Relaxed structures from a DFT study of the Ga vacancy at the Ga core of the Lomer edge dislocation in GaAs (F-43m)

They can include metastable forms and reference structures, such as a clean host or a free molecule. Learned potentials proposed many of the starting structures, and made any amorphous part.

The defect in the dipole's cell (As280Ga279, charge -2, net moment 0.3 μB), relaxed in r2SCAN:
559
Lattice="19.9079 -20.1493 -2.0116 19.9108 20.1493 1.9971 0 0 16.0337" pbc="T T T"
Ga 19.957 -18.002 -0.011
As 22.049 -16.557 -0.01
As 18.093 -16.496 -0.01
Ga 24.439 -12.279 -0.009
Ga 16.556 -12.157 -0.011
Ga 20.453 -12.234 -0.012
Ga 12.633 -11.997 -0.011
As 26.509 -10.88 -0.008
As 22.463 -10.798 -0.01
As 10.613 -10.693 -0.008
As 14.645 -10.698 -0.008
As 18.53 -10.748 -0.019
Ga 8.647 -6.671 -0.018
Ga 12.613 -6.692 -0.01
Ga 16.494 -6.554 -0.025
Ga 20.376 -6.47 -0.01
Ga 24.393 -6.459 -0.009
Ga 28.484 -6.388 -0.008
Ga 32.563 -6.385 -0.009
As 10.639 -5.363 -0.007
As 6.745 -5.213 -0.012
As 14.492 -5.207 -0.03
As 18.355 -5.033 -0.01
As 22.323 -5.022 -0.01
As 26.37 -4.976 -0.007
As 34.681 -4.974 -0.014
As 30.523 -4.868 -0.01
Ga 9.379 -1.211 0.019
Ga 5.545 -0.814 0.003
Ga 15.688 -0.815 0.001
Ga 1.54 -0.736 0
Ga 19.696 -0.736 -0.006
Ga 23.726 -0.7 -0.007
Ga 37.321 -0.699 -0.018
Ga 27.784 -0.633 -0.012
Ga 33.26 -0.632 -0.013
Ga 11.802 -1.141 0.057
As 19.557 -19.398 1.995
Ga 18.318 -15.092 1.995
Ga 22.266 -15.135 1.995
As 20.343 -13.654 1.994
As 24.35 -13.731 1.997
As 16.485 -13.534 1.991
Ga 18.534 -9.357 1.987
Ga 22.469 -9.356 1.996
Ga 26.508 -9.392 1.996
Ga 30.525 -9.394 1.999
Ga 10.618 -9.345 1.991
Ga 14.636 -9.347 1.99
As 8.616 -8.014 1.988
As 12.631 -8.031 1.99
As 16.575 -7.929 1.981
As 20.474 -7.897 1.994
As 24.473 -7.921 1.997
As 28.509 -7.883 1.996
Ga 10.624 -4.025 1.995
Ga 6.842 -3.859 1.999
Ga 14.4 -3.857 1.986
Ga 18.175 -3.622 1.997
Ga 22.142 -3.592 1.996
Ga 26.231 -3.52 1.997
Ga 34.816 -3.517 1.991
Ga 30.522 -3.369 1.994
As 8.795 -2.514 2.006
As 12.447 -2.508 1.988
As 5.12 -2.21 2.004
As 16.119 -2.209 2.001
As 20.056 -2.14 1.998
As 24.065 -2.115 1.998
As 36.987 -2.117 1.988
As 28.218 -2.015 1.994
As 32.828 -2.014 1.992
Ga 8.187 1.929 2.013
Ga 13.043 1.948 2.032
Ga 4.059 2.109 2.006
Ga 17.175 2.112 2.005
Ga 21.183 2.153 2
Ga 25.096 2.208 1.993
Ga 35.951 2.206 1.99
Ga 28.785 2.663 1.993
Ga 32.259 2.661 1.986
As 10.614 3.126 2.014
As 6.245 3.48 2.008
As 14.99 3.486 2.016
As 19.091 3.597 2.003
As 23.048 3.663 1.996
As 26.76 3.921 1.991
As 34.286 3.917 1.986
As 30.523 4.26 1.989
Ga 8.601 7.737 2.009
Ga 12.632 7.735 2.011
Ga 16.7 7.868 2.007
Ga 20.689 7.914 1.996
Ga 24.6 8.013 1.988
Ga 28.506 8.153 1.99
As 10.617 9.25 2.007
As 14.631 9.269 2.007
As 18.678 9.349 2
As 22.612 9.403 1.992
As 26.514 9.481 1.979
Ga 24.654 13.595 1.988
Ga 16.751 13.692 2.001
Ga 20.771 13.68 1.997
As 18.823 15.128 1.998
As 22.794 15.117 1.994
Ga 19.96 -18.003 4
As 22.054 -16.559 3.999
As 18.097 -16.495 4.002
Ga 24.439 -12.277 4.002
Ga 16.557 -12.158 3.992
Ga 20.455 -12.235 3.999
Ga 12.633 -11.997 3.995
As 26.511 -10.881 4.001
As 18.533 -10.751 3.994
As 22.463 -10.798 4.004
As 10.612 -10.695 3.989
As 14.646 -10.701 3.987
Ga 8.642 -6.678 3.997
Ga 12.606 -6.691 3.991
Ga 16.505 -6.567 3.991
Ga 20.38 -6.473 4
Ga 24.395 -6.46 4.001
Ga 28.485 -6.388 4.001
Ga 32.563 -6.385 4
As 10.627 -5.368 3.99
As 6.738 -5.222 4.003
As 14.504 -5.228 3.983
As 18.36 -5.038 4
As 22.326 -5.023 4.001
As 26.372 -4.976 4.003
As 34.68 -4.974 3.996
As 30.523 -4.867 4
Ga 9.399 -1.224 4.002
Ga 11.831 -1.215 3.975
Ga 5.55 -0.816 4.008
Ga 15.692 -0.817 4.007
Ga 1.54 -0.736 4.009
Ga 19.699 -0.738 4.003
Ga 23.728 -0.7 4.003
Ga 37.321 -0.699 3.992
Ga 27.786 -0.633 3.999
Ga 33.259 -0.632 3.997
As 7.752 0.538 4.011
As 13.487 0.539 4.02
As 3.682 0.704 4.01
As 17.556 0.706 4.006
As 21.585 0.756 4.004
As 25.603 0.837 3.999
As 35.446 0.835 3.996
As 29.275 1.327 3.998
As 31.768 1.326 3.992
Ga 10.616 4.659 4.011
Ga 6.41 4.925 4.012
Ga 14.82 4.924 4.021
Ga 18.873 5.012 4.013
Ga 22.829 5.072 4.001
Ga 26.668 5.289 3.997
Ga 34.377 5.287 3.99
Ga 30.523 5.558 3.993
As 8.583 6.227 4.012
As 12.648 6.227 4.015
As 16.789 6.417 4.018
As 20.796 6.497 4.006
As 24.663 6.638 3.997
As 28.508 6.819 3.992
As 32.536 6.818 3.99
Ga 14.635 10.758 4.011
Ga 18.674 10.793 4.006
Ga 22.613 10.796 3.999
Ga 26.522 10.816 3.991
As 16.671 12.23 4.006
As 24.573 12.223 3.994
As 12.633 12.267 4.009
As 20.67 12.254 4.003
Ga 22.976 16.529 4.001
Ga 19.005 16.559 4.003
As 21.093 18.008 4.002
As 19.57 -19.401 6.005
Ga 18.316 -15.086 6.005
Ga 22.268 -15.135 6.003
As 20.345 -13.655 6.004
As 24.353 -13.733 6.006
As 16.482 -13.527 6.001
Ga 10.613 -9.36 5.992
Ga 14.642 -9.362 5.99
Ga 18.53 -9.356 6
Ga 22.463 -9.35 6.008
Ga 26.506 -9.391 6.005
Ga 30.524 -9.393 6.007
As 12.63 -8.067 5.967
As 8.633 -8.004 6.013
As 16.57 -7.933 5.998
As 20.466 -7.891 6.009
As 24.469 -7.919 6.008
As 28.507 -7.884 6.005
Ga 10.632 -4.058 6.007
Ga 6.853 -3.862 6.009
Ga 14.434 -3.895 6.006
Ga 18.172 -3.625 6.006
Ga 22.136 -3.59 6.005
Ga 26.228 -3.519 6.007
Ga 34.819 -3.516 6
Ga 30.522 -3.369 6.005
As 8.816 -2.525 6
As 12.467 -2.545 5.961
As 5.135 -2.208 6.014
As 16.12 -2.213 6.006
As 20.05 -2.14 6.009
As 24.061 -2.115 6.009
As 36.992 -2.116 5.998
As 28.215 -2.015 6.005
As 32.83 -2.015 6.003
Ga 8.195 1.924 6.009
Ga 13.025 1.931 6.011
Ga 4.065 2.107 6.013
Ga 17.162 2.09 6.019
Ga 21.175 2.148 6.011
Ga 25.091 2.209 6.004
Ga 35.955 2.208 5.999
Ga 28.784 2.662 6.003
Ga 32.259 2.662 5.996
As 10.614 3.126 6.017
As 6.252 3.476 6.016
As 14.976 3.468 6.03
As 19.077 3.585 6.019
As 23.041 3.66 6.006
As 26.758 3.92 6.004
As 34.286 3.917 5.996
As 30.522 4.261 5.998
Ga 8.603 7.735 6.014
Ga 12.63 7.734 6.017
Ga 16.698 7.868 6.022
Ga 20.69 7.92 6.01
Ga 24.598 8.013 6.005
Ga 28.505 8.153 5.994
As 10.617 9.25 6.016
As 14.63 9.269 6.017
As 18.676 9.349 6.014
As 22.613 9.408 6.009
As 26.511 9.478 6.002
Ga 24.648 13.59 6.003
Ga 16.75 13.692 6.011
Ga 20.769 13.68 6.007
As 18.82 15.128 6.009
As 22.79 15.115 6.006
Ga 11.742 -1.023 7.677
Ga 12.617 -6.716 7.944
Ga 19.964 -18 8.007
As 22.058 -16.558 8.008
As 18.098 -16.494 8.009
Ga 24.439 -12.277 8.009
Ga 16.551 -12.151 8.006
Ga 20.453 -12.234 8.009
Ga 12.635 -11.994 8.005
As 26.51 -10.881 8.009
As 18.531 -10.751 8.006
As 22.462 -10.799 8.01
As 10.619 -10.685 8.007
As 14.641 -10.689 8.005
Ga 8.686 -6.654 8.021
Ga 16.481 -6.562 8.006
Ga 20.357 -6.462 8.016
Ga 24.382 -6.455 8.012
Ga 28.481 -6.386 8.01
Ga 32.564 -6.383 8.009
As 10.678 -5.346 8.028
As 6.785 -5.202 8.027
As 14.484 -5.226 8.015
As 18.323 -5.027 8.018
As 22.304 -5.017 8.013
As 26.36 -4.974 8.013
As 34.686 -4.973 8.005
As 30.521 -4.868 8.008
Ga 9.355 -1.244 8.009
Ga 15.669 -0.859 8.032
Ga 5.571 -0.809 8.015
Ga 1.558 -0.734 8.018
Ga 19.667 -0.738 8.015
Ga 23.708 -0.699 8.012
Ga 37.332 -0.697 8.001
Ga 27.773 -0.631 8.008
Ga 33.268 -0.631 8.007
As 7.758 0.551 8.025
As 3.697 0.704 8.02
As 17.522 0.684 8.028
As 21.563 0.748 8.017
As 25.589 0.834 8.009
As 35.454 0.836 8.004
As 29.273 1.324 8.007
As 31.768 1.323 8
Ga 10.616 4.665 8.014
Ga 6.414 4.921 8.019
Ga 14.805 4.906 8.038
Ga 18.867 5.014 8.018
Ga 22.826 5.07 8.009
Ga 26.672 5.294 8.007
Ga 34.378 5.29 7.999
Ga 30.524 5.56 8.001
As 8.583 6.228 8.019
As 12.646 6.228 8.023
As 16.777 6.406 8.028
As 20.793 6.495 8.012
As 24.66 6.633 8.008
As 28.513 6.825 8.003
As 32.537 6.822 7.998
Ga 14.635 10.76 8.02
Ga 18.68 10.799 8.016
Ga 22.623 10.805 8.015
Ga 26.535 10.827 8.009
As 16.674 12.232 8.016
As 24.586 12.233 8.017
As 12.634 12.268 8.017
As 20.679 12.26 8.015
Ga 22.989 16.532 8.009
Ga 19.012 16.561 8.012
As 21.102 18.009 8.012
As 13.502 0.533 8.059
As 19.581 -19.402 10.009
Ga 18.316 -15.087 10.013
Ga 22.267 -15.134 10.011
As 20.344 -13.655 10.013
As 24.351 -13.731 10.012
As 16.482 -13.528 10.009
Ga 18.526 -9.356 10.011
Ga 22.463 -9.353 10.014
Ga 26.506 -9.391 10.013
Ga 30.524 -9.393 10.016
Ga 10.639 -9.338 10.009
Ga 14.621 -9.34 10.008
As 8.636 -8.01 10.012
As 12.632 -8.006 10.004
As 16.567 -7.932 10.008
As 20.465 -7.895 10.013
As 24.468 -7.92 10.014
As 28.506 -7.883 10.013
Ga 11.248 -3.937 9.967
Ga 7.096 -3.827 10.015
Ga 13.784 -3.849 9.956
Ga 17.942 -3.619 10.015
Ga 22.046 -3.585 10.013
Ga 26.192 -3.516 10.015
Ga 34.836 -3.513 10.008
Ga 30.517 -3.362 10.012
As 9.198 -2.576 10.031
As 15.718 -2.297 10.019
As 5.301 -2.22 10.021
As 19.889 -2.162 10.013
As 23.995 -2.12 10.015
As 37.024 -2.118 10.005
As 28.187 -2.016 10.011
As 32.844 -2.013 10.01
Ga 8.211 1.938 10.025
Ga 4.072 2.111 10.022
Ga 17.153 2.102 10.022
Ga 21.169 2.151 10.016
Ga 25.088 2.211 10.011
Ga 35.957 2.21 10.007
Ga 28.784 2.663 10.01
Ga 32.259 2.661 10.003
As 10.601 3.141 10.027
As 14.948 3.445 10.048
As 6.258 3.476 10.027
As 19.072 3.589 10.02
As 23.037 3.66 10.013
As 26.758 3.92 10.01
As 34.286 3.918 10.003
As 30.523 4.261 10.005
Ga 8.603 7.735 10.023
Ga 12.628 7.735 10.027
Ga 16.698 7.871 10.024
Ga 20.689 7.917 10.016
Ga 24.6 8.011 10.013
Ga 28.513 8.158 10.008
As 10.616 9.252 10.024
As 14.629 9.27 10.024
As 18.677 9.35 10.018
As 22.613 9.403 10.015
As 26.514 9.475 10.01
Ga 24.682 13.61 10.024
Ga 16.759 13.695 10.02
Ga 20.788 13.688 10.02
As 18.837 15.132 10.019
As 22.819 15.125 10.019
Ga 12.963 1.918 10.052
Ga 19.963 -18.002 12.014
As 22.057 -16.561 12.012
As 18.098 -16.495 12.016
Ga 24.438 -12.277 12.017
Ga 16.55 -12.151 12.012
Ga 20.453 -12.235 12.017
Ga 12.635 -11.995 12.015
As 26.509 -10.881 12.017
As 18.53 -10.752 12.014
As 22.462 -10.799 12.018
As 10.62 -10.685 12.012
As 14.64 -10.69 12.011
Ga 8.704 -6.627 11.987
Ga 16.458 -6.535 11.993
Ga 20.353 -6.462 12.009
Ga 24.38 -6.455 12.015
Ga 28.48 -6.386 12.017
Ga 32.563 -6.384 12.017
As 10.704 -5.307 11.958
As 6.785 -5.198 12.002
As 14.452 -5.186 11.952
As 18.319 -5.024 12.009
As 22.3 -5.017 12.013
As 26.359 -4.974 12.018
As 34.687 -4.974 12.01
As 30.52 -4.868 12.015
As 11.977 -1.423 11.959
Ga 5.614 -0.812 12.026
Ga 15.625 -0.84 12.01
Ga 1.574 -0.734 12.025
Ga 19.653 -0.74 12.014
Ga 23.702 -0.699 12.018
Ga 37.338 -0.697 12.008
Ga 27.77 -0.631 12.013
Ga 33.271 -0.63 12.012
As 7.844 0.54 12.031
As 3.729 0.699 12.023
As 17.5 0.684 12.011
As 21.551 0.746 12.015
As 25.585 0.833 12.013
As 35.459 0.835 12.011
As 29.273 1.323 12.013
As 31.769 1.323 12.007
Ga 10.613 4.669 12.04
Ga 6.411 4.926 12.028
Ga 14.812 4.92 12.035
Ga 18.868 5.014 12.023
Ga 22.826 5.069 12.016
Ga 26.672 5.292 12.014
Ga 34.377 5.289 12.007
Ga 30.526 5.559 12.01
As 8.582 6.23 12.03
As 12.646 6.229 12.032
As 16.782 6.414 12.027
As 20.793 6.495 12.018
As 24.661 6.632 12.015
As 28.514 6.823 12.01
As 32.537 6.823 12.007
Ga 14.635 10.76 12.027
Ga 18.68 10.798 12.021
Ga 22.621 10.799 12.018
Ga 26.537 10.823 12.014
As 16.674 12.231 12.022
As 24.585 12.224 12.015
As 12.634 12.268 12.025
As 20.68 12.257 12.019
Ga 23.091 16.54 12.018
Ga 19.055 16.565 12.021
As 21.178 18.004 12.02
Ga 12.617 -6.713 12.058
Ga 9.472 -1.247 12.079
As 13.405 0.532 12.098
As 19.557 -19.399 14.018
Ga 18.315 -15.088 14.02
Ga 22.268 -15.138 14.018
As 20.345 -13.658 14.02
As 24.351 -13.733 14.019
As 16.482 -13.528 14.016
Ga 10.615 -9.355 14.023
Ga 14.64 -9.358 14.022
Ga 22.46 -9.35 14.019
Ga 26.504 -9.391 14.021
Ga 30.524 -9.393 14.024
Ga 18.521 -9.346 14.01
As 12.63 -8.057 14.04
As 8.643 -7.988 13.995
As 16.558 -7.917 14.001
As 20.463 -7.89 14.015
As 24.466 -7.918 14.02
As 28.506 -7.884 14.021
Ga 10.64 -4.06 14.009
Ga 6.86 -3.852 14.013
Ga 14.391 -3.866 13.973
Ga 18.158 -3.619 14.02
Ga 22.128 -3.589 14.02
Ga 26.224 -3.518 14.021
Ga 34.821 -3.516 14.015
Ga 30.521 -3.369 14.018
As 8.835 -2.519 14.049
As 5.142 -2.201 14.026
As 16.1 -2.206 14.024
As 20.04 -2.138 14.02
As 24.055 -2.115 14.021
As 36.995 -2.116 14.011
As 28.212 -2.014 14.016
As 32.832 -2.014 14.016
Ga 8.204 1.935 14.048
Ga 4.07 2.107 14.03
Ga 17.153 2.095 14.023
Ga 21.171 2.146 14.02
Ga 25.09 2.208 14.018
Ga 35.956 2.208 14.015
Ga 28.785 2.662 14.017
Ga 32.259 2.661 14.01
As 6.254 3.476 14.029
As 14.966 3.466 14.031
As 19.073 3.584 14.021
As 23.038 3.656 14.017
As 26.758 3.919 14.017
As 34.287 3.917 14.011
As 30.523 4.26 14.014
Ga 8.602 7.737 14.034
Ga 12.629 7.736 14.037
Ga 16.699 7.871 14.03
Ga 20.689 7.917 14.022
Ga 24.6 8.01 14.019
Ga 28.515 8.158 14.012
As 10.616 9.252 14.032
As 14.63 9.27 14.032
As 18.679 9.35 14.024
As 22.614 9.402 14.02
As 26.514 9.473 14.015
Ga 24.683 13.608 14.007
Ga 16.759 13.694 14.025
Ga 20.788 13.687 14.02
As 18.838 15.131 14.022
As 22.821 15.124 14.016
As 12.43 -2.475 14.103
Ga 12.974 1.963 14.092
As 10.597 3.147 14.053
As 7.737 0.548 16.04
As 3.679 0.707 16.035
As 17.552 0.708 16.032
As 21.583 0.757 16.028
As 25.602 0.836 16.022
As 35.446 0.835 16.018
As 29.275 1.326 16.022
As 31.768 1.325 16.016
Ga 6.411 4.922 16.037
Ga 14.818 4.921 16.039
Ga 18.869 5.011 16.027
Ga 22.826 5.066 16.022
Ga 26.673 5.292 16.02
Ga 34.377 5.288 16.015
Ga 30.525 5.559 16.018
As 8.58 6.232 16.041
As 12.649 6.229 16.041
As 16.786 6.416 16.033
As 20.794 6.493 16.024
As 24.661 6.63 16.021
As 28.514 6.824 16.017
As 32.537 6.821 16.016
Ga 14.636 10.759 16.035
Ga 18.681 10.797 16.028
Ga 22.624 10.802 16.021
Ga 26.543 10.837 16.007
As 16.675 12.231 16.029
As 24.588 12.233 16.012
As 12.634 12.267 16.033
As 20.68 12.258 16.024
Ga 22.994 16.532 16.024
Ga 19.016 16.562 16.028
As 21.109 18.01 16.025
As 13.49 0.569 16.064
Ga 10.612 4.672 16.057
